DFT results

PBE against the same structure gives Li₃P (Fm-3m) (compare: structure) a PBE energy relative to the lower-energy structure reported in the trial of 33 meV atom⁻¹.
PBE against the same structure gives beta-Li₃N (P6₃/mmc) (compare: structure) a PBE energy relative to the lower-energy structure reported in the trial of 18 meV atom⁻¹.